Relaxed structures from a DFT study of these cases:
- an O vacancy with added 2 F near the interface of Al2O3 on 4H-SiC(0001)
- an O vacancy near the interface of Al2O3 on 4H-SiC(0001)

They can include metastable forms and reference structures, such as a clean host or a free molecule. Learned potentials proposed many of the starting structures, and made any amorphous part.

A periodic cell (Al50C75F2H4O80Si75), relaxed in r2SCAN:
286
Lattice="11.0974 0 0 -0.4268 11.0892 0 0.2194 0.2714 24.2736" pbc="T T T"
C 8.172 0.788 0.12
C 10.319 3.071 0.225
C 7.309 3.738 0.208
C 4.275 4.431 0.171
C 6.476 6.648 0.215
C 0.429 8.195 0.211
C 5.573 9.624 0.151
C 0.051 0.083 0.289
C 5.17 1.514 0.31
C 3.424 7.514 0.261
C 8.671 8.905 0.256
C 2.584 10.469 0.263
C 2.205 2.327 0.371
C 1.287 5.225 0.369
C 9.454 5.972 0.422
Si 6.477 0.257 0.79
Si 8.601 2.514 0.786
Si 5.603 3.267 0.836
Si 4.732 6.187 0.754
Si 6.88 8.398 0.768
Si 8.996 10.677 0.848
Si 0.454 1.833 0.882
Si 7.724 5.444 0.891
Si 1.702 7.01 0.855
Si 3.917 9.206 0.884
Si 0.871 9.891 0.869
Si 3.486 1.065 0.969
Si 2.633 4.048 0.995
Si 10.701 4.735 1.047
Si 9.908 7.692 0.987
C 6.471 0.3 2.715
C 8.603 2.526 2.72
C 5.605 3.275 2.744
C 4.737 6.23 2.698
C 6.908 8.443 2.698
C 9.028 10.671 2.747
C 3.475 1.062 2.816
C 0.495 1.808 2.776
C 2.62 4.029 2.842
C 7.734 5.475 2.78
C 1.756 6.97 2.766
C 9.885 7.708 2.839
C 3.894 9.209 2.764
C 0.92 9.929 2.765
C 10.722 4.746 2.878
Si 5.189 7.954 3.345
Si 1.761 0.563 3.409
Si 9.873 1.308 3.385
Si 6.896 2.035 3.353
Si 3.917 2.794 3.424
Si 9 4.242 3.423
Si 6.02 5.005 3.379
Si 3.052 5.766 3.409
Si 8.163 7.21 3.394
Si 2.193 8.697 3.399
Si 10.306 9.446 3.406
Si 7.321 10.167 3.363
Si 4.348 10.915 3.399
Si 0.915 3.517 3.456
Si 0.068 6.484 3.455
C 1.771 0.57 5.3
C 9.882 1.316 5.287
C 6.895 2.05 5.264
C 3.914 2.793 5.308
C 0.924 3.524 5.333
C 9.02 4.264 5.309
C 6.031 5.016 5.283
C 3.058 5.759 5.306
C 0.076 6.487 5.334
C 8.173 7.224 5.287
C 5.19 7.964 5.261
C 2.202 8.703 5.297
C 10.314 9.451 5.294
C 7.325 10.177 5.267
C 4.339 10.923 5.288
Si 6.476 0.325 5.891
Si 3.483 1.065 5.915
Si 0.492 1.798 5.933
Si 8.595 2.543 5.913
Si 5.624 3.291 5.909
Si 2.636 4.03 5.931
Si 10.734 4.759 5.94
Si 7.743 5.505 5.916
Si 4.763 6.251 5.924
Si 1.784 6.985 5.947
Si 9.883 7.725 5.92
Si 6.896 8.455 5.901
Si 3.912 9.196 5.911
Si 0.922 9.934 5.923
Si 9.032 10.678 5.906
C 6.477 0.333 7.777
C 3.486 1.074 7.8
C 0.5 1.801 7.82
C 8.598 2.555 7.802
C 5.63 3.304 7.801
C 2.64 4.034 7.816
C 10.741 4.765 7.823
C 7.76 5.516 7.8
C 4.769 6.26 7.823
C 1.791 6.986 7.838
C 9.891 7.734 7.8
C 6.903 8.459 7.787
C 3.915 9.211 7.809
C 0.93 9.932 7.806
C 9.041 10.684 7.793
Si 8.184 0.824 8.4
Si 5.199 1.575 8.399
Si 2.211 2.309 8.436
Si 10.308 3.034 8.438
Si 7.333 3.81 8.445
Si 4.348 4.532 8.446
Si 9.466 6.016 8.442
Si 8.606 8.96 8.429
Si 5.635 9.69 8.413
Si 2.625 10.443 8.445
Si -0.341 11.156 8.447
Si 1.355 5.256 8.453
Si 6.485 6.738 8.452
Si 3.498 7.499 8.479
Si 0.498 8.213 8.454
C 8.178 0.828 10.291
C 5.209 1.588 10.287
C 2.219 2.322 10.338
C 10.294 3.027 10.326
C 1.36 5.247 10.349
C 9.486 6.036 10.317
C 6.497 6.738 10.342
C 0.508 8.204 10.349
C 8.609 8.973 10.308
C 5.656 9.702 10.302
C 2.619 10.471 10.341
C -0.33 11.142 10.347
C 7.339 3.837 10.361
C 4.348 4.532 10.351
C 3.504 7.534 10.403
Si 6.475 0.337 10.802
Si 3.502 1.103 10.923
Si 0.5 1.8 10.914
Si 8.57 2.549 10.893
Si 5.644 3.314 10.936
Si 2.639 4.04 10.942
Si 10.726 4.769 10.949
Si 9.035 10.687 10.906
Si 7.817 5.573 11.026
Si 4.793 6.273 10.974
Si 1.785 6.968 10.95
Si 9.887 7.759 10.965
Si 6.915 8.458 10.978
Si 3.952 9.312 10.975
Si 0.95 9.895 11.02
H 0.527 1.779 12.39
F 6.386 0.445 12.491
O 8.37 2.464 12.537
O 10.626 4.712 12.538
H 4.793 6.225 12.462
O 4.059 9.751 12.516
O 9.06 10.776 12.543
O 3.655 1.26 12.585
O 5.619 3.215 12.61
O 2.752 3.996 12.627
O 1.797 6.841 12.589
O 9.76 7.936 12.622
O 6.941 8.323 12.577
O 8.058 5.7 12.672
O 0.944 9.642 12.677
Al 3.982 2.856 13.552
Al 9.314 4.271 13.638
Al 8.126 7.487 13.572
Al 9.535 1.083 13.741
Al 10.195 9.468 13.727
Al 4.158 11.077 13.654
Al 6.934 2.477 13.799
Al 1.776 8.076 13.856
O 10.173 2.7 14.134
Al 2.431 5.124 14.053
O 10.511 11.177 14.394
O 5.158 1.789 14.528
F 3.346 8.721 14.473
O 7.929 1.058 14.59
O 7.704 3.866 14.605
O 8.698 8.957 14.631
O 1.902 1.938 14.741
O 3.879 4.23 14.773
O 0.378 8.62 14.84
Al 1.54 0.241 14.929
O 2.511 6.659 14.867
O 9.708 5.367 15.047
O 2.883 10.984 14.983
Al 0.501 2.844 15.097
O 1.088 4.503 15.059
O 7.56 6.88 15.227
O 5.21 10.467 15.194
Al 7.9 5.208 15.753
Al 6.712 11.209 15.82
Al 3.821 9.527 16.025
Al 0.044 5.524 16.073
Al 4.655 1.112 16.177
Al 8.119 8.408 16.232
Al 4.371 4.27 16.462
Al 2.78 7.069 16.55
O 10.833 2.32 16.65
O 0.592 10.714 16.604
Al 0.339 8.587 16.676
O 6.156 4.342 16.786
O 0.906 6.852 16.844
O 4.458 7.873 16.846
O 2.258 8.858 16.79
O 6.348 1.377 16.864
O 7.38 10.023 16.928
O 3.989 2.599 17.052
O 9.659 8.44 17.174
O 8.853 5.064 17.316
O 3.202 5.421 17.307
O 3.682 10.888 17.338
Al 0.211 0.924 17.62
Al 6.778 2.902 17.703
O 0.266 4.635 17.685
O 7.26 7.42 17.711
Al 9.968 3.521 17.789
Al 1.925 10.385 17.869
O 8.466 2.602 18.139
Al 5.585 7.704 18.205
O 1.851 1.061 18.364
Al 1.805 5.135 18.428
Al 8.626 6.485 18.374
Al 3.263 2.091 18.571
O 0.545 9.051 18.601
O 9.639 11.156 18.569
Al 7.07 10.242 18.71
O 5.516 9.391 18.889
Al 9.864 9.093 19
O 10.623 2.522 19.223
O 2.35 3.522 19.199
Al 9.104 1.397 19.416
O 6.124 3.424 19.374
O 9.81 7.233 19.438
O 2.601 9.964 19.433
O 4.55 1.208 19.514
O 5.336 6.402 19.516
Al 4.244 10.479 19.497
O 7.328 0.752 19.556
O 8.15 9.253 19.635
O 1.636 6.398 19.693
O 8.12 5.493 19.768
Al 6.461 5.076 19.946
Al 1.72 8.376 19.852
Al 0.992 2.803 20.116
Al 5.883 2.017 20.48
O 3.324 8.055 20.599
Al 9.423 6.269 20.93
O 10.187 9.689 20.931
O 1.511 1.341 21.034
Al 4.411 6.859 21.05
O 9.6 1.131 21.207
O 0.659 4.151 21.184
O 4.501 10.3 21.333
Al 1.501 5.785 21.431
Al 8.507 9.164 21.421
O 1.339 9.064 21.542
Al 10.723 11.327 21.49
O 4.429 2.548 21.631
O 3.41 5.442 21.603
O 11.01 6.818 21.75
O 8.282 7.375 21.736
O 7.197 2.316 21.793
O 6.437 5.122 21.786
O 5.716 7.854 21.829
O 9.242 4.668 22.014
Al 3.027 9.33 21.97
O 7.262 10.339 21.976
Al 2.985 1.428 22.11
Al 8.248 0.921 22.387
Al 5.716 9.592 22.434
Al 7.651 3.937 22.516
Al -0.008 8.486 22.55
Al 3.937 4.05 22.62
Al 6.867 6.769 22.562
Al 10.836 4.185 22.734
O 2.782 10.953 23.013
O 0.398 0.377 23.14
O 3.53 8.071 23.11
O 9.377 9.15 23.116
O 2.594 2.807 23.168
O 1.227 5.239 23.217
H 5.363 1.779 23.491
H 9.728 6.29 23.608

A periodic cell (Al50C75F2H4O80Si75), relaxed in HSE06:
286
Lattice="11.0974 0 0 -0.4268 11.0892 0 0.2194 0.2714 24.2736" pbc="T T T"
C 8.166 0.8 0.129
C 10.316 3.088 0.236
C 7.305 3.75 0.221
C 4.273 4.441 0.181
C 6.472 6.66 0.233
C 0.429 8.218 0.198
C 5.571 9.631 0.188
C 0.049 0.098 0.287
C 5.163 1.527 0.321
C 3.42 7.521 0.29
C 8.665 8.919 0.261
C 2.58 10.484 0.277
C 2.205 2.341 0.368
C 1.282 5.242 0.373
C 9.451 5.986 0.429
Si 6.472 0.272 0.805
Si 8.597 2.527 0.797
Si 5.598 3.279 0.85
Si 4.728 6.196 0.773
Si 6.881 8.408 0.795
Si 0.45 1.848 0.886
Si 7.722 5.456 0.905
Si 1.691 7.025 0.867
Si 3.908 9.219 0.911
Si 0.864 9.908 0.881
Si 8.992 10.689 0.856
Si 3.479 1.081 0.986
Si 2.626 4.062 1
Si 9.906 7.711 0.984
Si 10.696 4.751 1.058
C 6.457 0.318 2.723
C 8.59 2.542 2.726
C 4.724 6.244 2.708
C 6.894 8.459 2.713
C 3.461 1.08 2.829
C 0.482 1.825 2.78
C 5.591 3.291 2.752
C 2.607 4.045 2.847
C 7.722 5.49 2.788
C 1.737 6.989 2.773
C 9.873 7.728 2.838
C 3.877 9.227 2.781
C 0.903 9.946 2.773
C 9.015 10.689 2.752
C 10.708 4.763 2.887
Si 1.745 0.581 3.416
Si 9.86 1.326 3.389
Si 6.882 2.053 3.359
Si 3.902 2.813 3.434
Si 8.986 4.258 3.429
Si 6.007 5.019 3.385
Si 3.033 5.783 3.41
Si 8.151 7.226 3.396
Si 5.172 7.971 3.353
Si 2.172 8.714 3.406
Si 10.29 9.463 3.411
Si 7.307 10.186 3.367
Si 4.332 10.935 3.409
Si 0.9 3.534 3.46
Si 0.049 6.502 3.457
C 1.749 0.591 5.304
C 9.86 1.337 5.287
C 6.873 2.072 5.264
C 3.891 2.814 5.317
C 0.901 3.546 5.334
C 8.996 4.284 5.313
C 6.009 5.033 5.282
C 3.03 5.78 5.301
C 0.044 6.508 5.331
C 8.149 7.244 5.285
C 5.163 7.985 5.261
C 2.172 8.723 5.296
C 10.289 9.473 5.298
C 7.302 10.2 5.264
C 4.316 10.945 5.293
Si 6.452 0.35 5.889
Si 3.459 1.085 5.924
Si 0.469 1.82 5.931
Si 8.572 2.564 5.913
Si 5.603 3.309 5.913
Si 2.61 4.054 5.933
Si 10.709 4.781 5.94
Si 7.717 5.525 5.913
Si 4.737 6.267 5.911
Si 1.748 7.003 5.937
Si 9.854 7.747 5.918
Si 6.871 8.477 5.886
Si 3.88 9.219 5.905
Si 0.899 9.956 5.927
Si 9.005 10.701 5.904
C 6.446 0.36 7.77
C 3.455 1.099 7.809
C 0.47 1.828 7.811
C 8.569 2.58 7.799
C 5.606 3.323 7.804
C 2.608 4.064 7.814
C 10.707 4.791 7.822
C 7.722 5.544 7.798
C 4.735 6.275 7.797
C 1.74 7.005 7.817
C 9.85 7.76 7.797
C 6.867 8.488 7.765
C 3.869 9.234 7.797
C 0.899 9.959 7.81
C 9.004 10.71 7.79
Si 11.147 0.097 8.432
Si 8.15 0.854 8.4
Si 5.168 1.596 8.409
Si 2.18 2.341 8.437
Si 10.279 3.059 8.43
Si 7.309 3.834 8.447
Si 4.318 4.55 8.437
Si 9.427 6.041 8.437
Si 6.44 6.774 8.421
Si 3.446 7.503 8.428
Si 0.457 8.239 8.445
Si 8.565 8.988 8.414
Si 5.59 9.716 8.372
Si 1.319 5.282 8.462
Si 2.589 10.475 8.466
C 5.586 9.726 10.244
C 8.137 0.861 10.295
C 5.184 1.608 10.298
C 2.185 2.363 10.318
C 10.267 3.052 10.309
C 4.329 4.547 10.336
C 9.431 6.064 10.312
C 6.433 6.797 10.309
C 3.432 7.516 10.306
C 0.445 8.236 10.333
C 8.548 9.005 10.308
C 10.72 11.179 10.317
C 7.327 3.874 10.363
C 1.312 5.279 10.369
C 2.579 10.502 10.391
Si 6.431 0.344 10.78
Si 0.48 1.83 10.883
Si 8.561 2.583 10.91
Si 5.641 3.331 10.92
Si 10.669 4.79 10.938
Si 4.728 6.297 10.92
Si 9.828 7.779 10.947
Si 6.84 8.513 10.901
Si 3.877 9.251 10.878
Si 9.001 10.727 10.894
Si 3.469 1.17 10.998
Si 2.615 4.075 10.961
Si 7.744 5.638 11.007
Si 1.729 7.013 10.951
Si 0.873 9.932 11.007
H 0.511 1.781 12.357
H 4.731 6.298 12.406
F 6.416 0.177 12.454
O 10.503 4.72 12.522
O 4.043 9.29 12.466
O 9.036 10.778 12.528
O 3.566 1.486 12.572
O 8.469 2.487 12.573
O 5.716 3.241 12.583
O 2.796 4.117 12.631
O 7.806 5.941 12.607
O 1.763 6.998 12.581
O 9.63 7.951 12.6
O 6.764 8.541 12.608
O 0.743 9.684 12.643
Al 4.134 2.885 13.515
Al 5.418 9.403 13.485
Al 8.067 7.476 13.559
Al 10.111 9.412 13.715
Al 9.604 1.014 13.768
Al 6.971 2.497 13.845
Al 9.505 4.024 13.751
Al 1.751 8.279 13.845
Al 2.556 5.218 14.071
O 10.418 2.55 14.163
O 10.483 11.055 14.439
O 8.001 1.072 14.603
O 5.319 2.05 14.644
O 7.851 3.851 14.589
F 4.813 8.162 14.561
O 8.54 8.99 14.601
O 2.546 9.77 14.565
O 3.968 4.295 14.762
O 2.634 6.84 14.813
O 0.229 8.505 14.822
Al 1.15 10.929 14.822
O 2.067 1.526 14.977
O 5.416 10.364 15.028
O 1.278 4.375 15.059
O 9.858 5.192 15.095
Al 0.76 2.641 15.164
O 7.704 6.826 15.242
Al 8.068 5.167 15.753
Al 3.89 9.391 15.804
Al 6.783 11.196 15.818
Al 4.775 1.309 16.14
Al 0.197 5.391 16.067
Al 8.15 8.386 16.256
Al 4.474 4.291 16.451
Al 2.833 7.041 16.571
O 0.608 10.528 16.585
O 10.954 2.253 16.694
Al 0.371 8.511 16.672
O 6.252 4.31 16.782
O 0.969 6.77 16.806
O 2.308 8.751 16.815
O 3.573 10.946 16.778
O 6.413 1.324 16.9
O 4.479 7.839 16.955
O 7.44 10.024 16.952
O 4.079 2.659 17.122
O 9.685 8.388 17.184
O 3.259 5.391 17.297
O 8.93 5.036 17.351
Al 0.303 0.783 17.555
Al 6.854 2.884 17.712
O 0.371 4.563 17.689
O 7.289 7.412 17.724
Al 2.074 10.356 17.689
Al 10.056 3.472 17.799
O 8.539 2.557 18.096
O 1.943 0.979 18.28
Al 5.627 7.71 18.253
Al 1.886 5.1 18.444
Al 8.654 6.46 18.378
Al 3.297 2.052 18.578
O 0.571 8.97 18.632
O 9.725 11.158 18.596
Al 7.131 10.264 18.719
O 5.579 9.417 18.924
Al 9.912 9.03 19.008
O 2.386 3.47 19.229
O 2.752 9.905 19.235
O 10.618 2.58 19.31
Al 9.177 1.396 19.419
O 6.174 3.41 19.377
O 4.619 1.121 19.472
O 9.819 7.205 19.454
O 7.388 0.768 19.572
O 5.365 6.403 19.556
O 8.209 9.272 19.649
O 1.722 6.376 19.699
Al 4.324 10.4 19.669
O 8.13 5.489 19.781
Al 1.804 8.4 19.809
Al 6.482 5.067 19.965
Al 1.008 2.817 20.154
Al 5.928 1.997 20.461
O 3.372 8.096 20.639
Al 9.43 6.268 20.945
O 1.532 1.327 21.032
O 10.217 9.648 21.002
Al 4.427 6.859 21.072
O 9.619 1.093 21.222
O 0.693 4.162 21.221
Al 1.517 5.797 21.438
Al 8.513 9.164 21.441
O 4.499 10.296 21.438
O 1.381 9.116 21.498
Al 10.742 11.312 21.501
O 4.427 2.52 21.609
O 3.43 5.446 21.626
O 11.036 6.834 21.744
O 8.288 7.375 21.746
O 7.211 2.314 21.802
O 6.451 5.114 21.802
O 5.724 7.85 21.868
O 9.254 4.679 22.029
O 7.253 10.333 21.987
Al 2.987 1.424 22.133
Al 3.025 9.314 22.052
Al 8.256 0.915 22.39
Al 7.665 3.934 22.53
Al -0.003 8.531 22.502
Al 5.736 9.57 22.5
Al 3.956 4.042 22.625
Al 6.882 6.761 22.582
Al 10.846 4.217 22.753
O 9.352 9.157 23.143
O 2.77 10.955 23.053
O 0.409 0.377 23.151
O 2.616 2.806 23.186
O 1.23 5.263 23.239
O 3.535 8.06 23.155
H 5.357 1.794 23.502
H 9.724 6.304 23.615
